According to a collision-limit estimate on ωB97M(2)//PBE0-D3(BJ), the gas-phase reaction Ti(SiMe3)(NMe2)3 → Ti(NMe2)3 + SiMe3 (remark: not checked against measurements) has a maximum possible log10 k∞ at 200 °C, k∞ in s⁻¹ of -6.9, a maximum possible log10 k∞ at 300 °C, k∞ in s⁻¹ of -2.2 and a maximum possible log10 k∞ at 400 °C, k∞ in s⁻¹ of 1.0.
According to a collision-limit estimate on ωB97M(2)//PBE0-D3(BJ), the gas-phase reaction RhBr3 → RhBr2 + Br (remark: not checked against measurements; a ground state's spin is unsure) has a maximum possible log10 k∞ at 200 °C, k∞ in s⁻¹ of -5.1, a maximum possible log10 k∞ at 300 °C, k∞ in s⁻¹ of -1.4 and a maximum possible log10 k∞ at 400 °C, k∞ in s⁻¹ of 1.2.
At the a collision-limit estimate on ωB97M-V//PBE0-D3(BJ) level, the gas-phase reaction SiF3(OH) → SiF3 + OH (remark: not checked against measurements) shows a maximum possible log10 k∞ at 200 °C, k∞ in s⁻¹ of -46.3, a maximum possible log10 k∞ at 300 °C, k∞ in s⁻¹ of -35.1 and a maximum possible log10 k∞ at 400 °C, k∞ in s⁻¹ of -27.3.
According to a collision-limit estimate on ωB97M-V//PBE0-D3(BJ), the gas-phase reaction SnCl2(NHMe2) → SnCl2 + HNMe2 (remark: not checked against measurements) has a maximum possible log10 k∞ at 200 °C, k∞ in s⁻¹ of 6.1, a maximum possible log10 k∞ at 300 °C, k∞ in s⁻¹ of 8.3 and a maximum possible log10 k∞ at 400 °C, k∞ in s⁻¹ of 9.8.
According to a collision-limit estimate on r²SCAN-D4//PBE0-D3(BJ), the gas-phase reaction AlH2(OiPr) → AlH(OiPr) + H (remark: not checked against measurements) has a maximum possible log10 k∞ at 200 °C, k∞ in s⁻¹ of -20.3, a maximum possible log10 k∞ at 300 °C, k∞ in s⁻¹ of -13.9 and a maximum possible log10 k∞ at 400 °C, k∞ in s⁻¹ of -9.3.
According to a collision-limit estimate on ωB97M(2)//PBE0-D3(BJ), the gas-phase reaction Si(NHEt)(NMe2)3 → Si(NMe2)3 + NHEt (remark: not checked against measurements) has a maximum possible log10 k∞ at 200 °C, k∞ in s⁻¹ of -28.1, a maximum possible log10 k∞ at 300 °C, k∞ in s⁻¹ of -19.5 and a maximum possible log10 k∞ at 400 °C, k∞ in s⁻¹ of -13.6.
According to a collision-limit estimate on ωB97M-V//PBE0-D3(BJ), the gas-phase reaction SnHCl3 → SnHCl2 + Cl (remark: not checked against measurements) has a maximum possible log10 k∞ at 200 °C, k∞ in s⁻¹ of -23.0, a maximum possible log10 k∞ at 300 °C, k∞ in s⁻¹ of -16.0 and a maximum possible log10 k∞ at 400 °C, k∞ in s⁻¹ of -11.0.
At the a collision-limit estimate on PBE0-D3(BJ) level, the gas-phase reaction Ga(dmap)3 → Ga(dmap)2 + dmap (dmap: 1-dimethylamino-2-propoxo) (remark: not checked against measurements) shows a maximum possible log10 k∞ at 200 °C, k∞ in s⁻¹ of -19.1, a maximum possible log10 k∞ at 300 °C, k∞ in s⁻¹ of -12.0 and a maximum possible log10 k∞ at 400 °C, k∞ in s⁻¹ of -6.9.
According to a collision-limit estimate on CCSD(T)//PBE0-D3(BJ), the gas-phase reaction BCl2(OMe) → BCl(OMe) + Cl (remark: not checked against measurements) has a maximum possible log10 k∞ at 200 °C, k∞ in s⁻¹ of -37.6, a maximum possible log10 k∞ at 300 °C, k∞ in s⁻¹ of -28.0 and a maximum possible log10 k∞ at 400 °C, k∞ in s⁻¹ of -21.3.
According to a collision-limit estimate on ωB97M(2)//PBE0-D3(BJ), the gas-phase reaction GaH2(SiH3) → GaH(SiH3) + H (remark: not checked against measurements) has a maximum possible log10 k∞ at 200 °C, k∞ in s⁻¹ of -20.0, a maximum possible log10 k∞ at 300 °C, k∞ in s⁻¹ of -13.7 and a maximum possible log10 k∞ at 400 °C, k∞ in s⁻¹ of -9.2.
At the a collision-limit estimate on PBE0-D3(BJ) level, the gas-phase reaction Ru(CO)4(SMe2) → Ru(CO)3(SMe2) + CO (remark: not checked against measurements) shows a maximum possible log10 k∞ at 200 °C, k∞ in s⁻¹ of 3.8, a maximum possible log10 k∞ at 300 °C, k∞ in s⁻¹ of 6.3 and a maximum possible log10 k∞ at 400 °C, k∞ in s⁻¹ of 8.0.
According to a collision-limit estimate on r²SCAN-D4//PBE0-D3(BJ), the gas-phase reaction GaMe2(NSi2H6) → GaMe2 + NSi2H6 (NSi2H6: disilylamido) (remark: not checked against measurements) has a maximum possible log10 k∞ at 200 °C, k∞ in s⁻¹ of -23.8, a maximum possible log10 k∞ at 300 °C, k∞ in s⁻¹ of -16.3 and a maximum possible log10 k∞ at 400 °C, k∞ in s⁻¹ of -11.0.
At the a collision-limit estimate on CCSD(T)//PBE0-D3(BJ) level, the gas-phase reaction BCl2 → BCl + Cl (remark: not checked against measurements) shows a maximum possible log10 k∞ at 200 °C, k∞ in s⁻¹ of -19.7, a maximum possible log10 k∞ at 300 °C, k∞ in s⁻¹ of -13.6 and a maximum possible log10 k∞ at 400 °C, k∞ in s⁻¹ of -9.3.
According to a collision-limit estimate on PBE0-D3(BJ), the gas-phase reaction [FeI2]2 → 2 FeI2 (remark: not checked against measurements; a ground state's spin is unsure) has a maximum possible log10 k∞ at 200 °C, k∞ in s⁻¹ of 0.8, a maximum possible log10 k∞ at 300 °C, k∞ in s⁻¹ of 3.9 and a maximum possible log10 k∞ at 400 °C, k∞ in s⁻¹ of 6.1.
At the a collision-limit estimate on ωB97M(2)//PBE0-D3(BJ) level, the gas-phase reaction Ga(CF3)Cl2 → Ga(CF3)Cl + Cl (remark: not checked against measurements) shows a maximum possible log10 k∞ at 200 °C, k∞ in s⁻¹ of -28.9, a maximum possible log10 k∞ at 300 °C, k∞ in s⁻¹ of -20.9 and a maximum possible log10 k∞ at 400 °C, k∞ in s⁻¹ of -15.4.
According to a collision-limit estimate on ωB97M(2)//PBE0-D3(BJ), the gas-phase reaction Ti(SiH3)(OMe)3 → Ti(OMe)3 + SiH3 (remark: not checked against measurements) has a maximum possible log10 k∞ at 200 °C, k∞ in s⁻¹ of -2.8, a maximum possible log10 k∞ at 300 °C, k∞ in s⁻¹ of 1.2 and a maximum possible log10 k∞ at 400 °C, k∞ in s⁻¹ of 4.0.
According to a collision-limit estimate on ωB97M(2)//PBE0-D3(BJ), the gas-phase reaction GaCl2(NHtBu) → GaCl2 + NHtBu (remark: not checked against measurements) has a maximum possible log10 k∞ at 200 °C, k∞ in s⁻¹ of -19.0, a maximum possible log10 k∞ at 300 °C, k∞ in s⁻¹ of -12.3 and a maximum possible log10 k∞ at 400 °C, k∞ in s⁻¹ of -7.6.
According to a collision-limit estimate on ωB97M-V//PBE0-D3(BJ), the gas-phase reaction SnCl2(thf) → SnCl2 + THF (thf: tetrahydrofuran) (remark: not checked against measurements) has a maximum possible log10 k∞ at 200 °C, k∞ in s⁻¹ of 9.0, a maximum possible log10 k∞ at 300 °C, k∞ in s⁻¹ of 10.6 and a maximum possible log10 k∞ at 400 °C, k∞ in s⁻¹ of 11.8.
According to a collision-limit estimate on PBE0-D3(BJ), the gas-phase reaction Ge(allyl)2 → Ge(allyl) + allyl (remark: not checked against measurements) has a maximum possible log10 k∞ at 200 °C, k∞ in s⁻¹ of -2.1, a maximum possible log10 k∞ at 300 °C, k∞ in s⁻¹ of 1.6 and a maximum possible log10 k∞ at 400 °C, k∞ in s⁻¹ of 4.2.
At the a collision-limit estimate on ωB97M-V//PBE0-D3(BJ) level, the gas-phase reaction Ru(tfac)3 → Ru(tfac)2 + tfac (tfac: trifluoroacetylacetonato) (remark: not checked against measurements) shows a maximum possible log10 k∞ at 200 °C, k∞ in s⁻¹ of -14.1, a maximum possible log10 k∞ at 300 °C, k∞ in s⁻¹ of -7.8 and a maximum possible log10 k∞ at 400 °C, k∞ in s⁻¹ of -3.4.
According to a collision-limit estimate on CCSD(T)//PBE0-D3(BJ), the gas-phase reaction TaCl4(dmp) → TaCl4 + dmp (dmp: 3-dimethylaminopropyl) (remark: not checked against measurements) has a maximum possible log10 k∞ at 200 °C, k∞ in s⁻¹ of -13.2, a maximum possible log10 k∞ at 300 °C, k∞ in s⁻¹ of -7.1 and a maximum possible log10 k∞ at 400 °C, k∞ in s⁻¹ of -2.9.
At the a collision-limit estimate on PBE0-D3(BJ) level, the gas-phase reaction SeCl(SH) → SeCl + SH (remark: not checked against measurements) shows a maximum possible log10 k∞ at 200 °C, k∞ in s⁻¹ of -10.1, a maximum possible log10 k∞ at 300 °C, k∞ in s⁻¹ of -5.4 and a maximum possible log10 k∞ at 400 °C, k∞ in s⁻¹ of -2.2.
At the a collision-limit estimate on PBE0-D3(BJ) level, the gas-phase reaction SnMeF3 → SnF3 + Me (remark: not checked against measurements) shows a maximum possible log10 k∞ at 200 °C, k∞ in s⁻¹ of -14.0, a maximum possible log10 k∞ at 300 °C, k∞ in s⁻¹ of -8.4 and a maximum possible log10 k∞ at 400 °C, k∞ in s⁻¹ of -4.5.
At the a collision-limit estimate on PBE0-D3(BJ) level, the gas-phase reaction Ba(dmamp)2 → Ba(dmamp) + dmamp (dmamp: 1-dimethylamino-2-methyl-2-propoxo) (remark: not checked against measurements) shows a maximum possible log10 k∞ at 200 °C, k∞ in s⁻¹ of -22.9, a maximum possible log10 k∞ at 300 °C, k∞ in s⁻¹ of -15.1 and a maximum possible log10 k∞ at 400 °C, k∞ in s⁻¹ of -9.6.